compound  space group  functional  electron mass within layers [m_e]  electron density of states mass [m_e]  effective density of conduction states at 300 K [per cm³]  distance to the next conduction band of its spin [eV]  hole mass [m_e]  hole mass within layers [m_e]
Fe(O2)F2  P-1, No. 2  r2SCAN+U+rVV10  8.6  13  1.2e+21  0.04  36  27
NiPdI4  C2/m  r2SCAN+U+rVV10  0.41  0.78  1.7e+19  0.27  0.89  0.60